formula, symmetry, system, theory, remark, result
Ni3Al, Pm-3m, "H trapped at a vacancy of Ni, H next to 5 Ni", r2SCAN, "not checked against measurements; run without spin, though r2SCAN would give the crystal moments", "vacancy trapping energy of interstitial hydrogen neglecting zero-point energy (positive when trapping is favorable) 0.28 eV; binding energy Eb between the vacancy and the H interstitial (zero-point vibrations included, positive if binding is favourable) 0.28 eV"
Ru, P63/mmc, "H trapped at a vacancy, H next to 3 Ru", r2SCAN+rVV10 on rescaled r2SCAN geometries, -, "vacancy trapping energy of interstitial hydrogen neglecting zero-point energy (positive when trapping is favorable) 0.52 eV; Eb(H–vacancy) for interstitial H (positive = bound, incl. r²SCAN ZPE) 0.52 eV"
Mo3Si (trimolybdenum silicide), "Pm-3n, #223", "H bound to the Si vacancy, H next to 3 Mo", r2SCAN, not checked against measurements, "vacancy trapping energy of interstitial hydrogen neglecting zero-point energy (positive when trapping is favorable) 1.36 eV; binding energy Eb between the vacancy and the H interstitial (zero-point vibrations included, positive if binding is favourable) 1.47 eV"
Pd2Si (palladium silicide), "P-62m, #189", "H bound to the Si vacancy, the lowest of the inequivalent Si sites, H next to 3 Pd", r2SCAN+rVV10 on rescaled r2SCAN geometries, not checked against measurements, "vacancy trapping energy of interstitial hydrogen neglecting zero-point energy (positive when trapping is favorable) 0.80 eV; Eb(H–vacancy) for interstitial H (positive = bound, incl. r²SCAN ZPE) 0.80 eV"
TaN (tantalum nitride), "P-62m, #189", "H bound to the Ta vacancy, the lowest of the inequivalent Ta sites, H next to 3 Ta and 6 N", r2SCAN+rVV10 on rescaled r2SCAN geometries, not checked against measurements, "vacancy trapping energy of interstitial hydrogen neglecting zero-point energy (positive when trapping is favorable) 1.31 eV; Eb(H–vacancy) for interstitial H (positive = bound, incl. r²SCAN ZPE) 1.31 eV"
Mo2C (dimolybdenum carbide), "Pbcn, #60", "H bound to the C vacancy, H next to 6 Mo", RPBE on rescaled r2SCAN geometries, not checked against measurements, "vacancy trapping energy of interstitial hydrogen neglecting zero-point energy (positive when trapping is favorable) 0.60 eV; Eb(H–vacancy) for interstitial H (positive = bound, incl. r²SCAN ZPE) 0.58 eV"
Nb2N (diniobium nitride), "P-31m, #162", "H bound to the N vacancy, the lowest of the inequivalent N sites, H next to 6 Nb", r2SCAN, not checked against measurements, "vacancy trapping energy of interstitial hydrogen neglecting zero-point energy (positive when trapping is favorable) 0.61 eV; binding energy Eb between the vacancy and the H interstitial (zero-point vibrations included, positive if binding is favourable) 0.60 eV"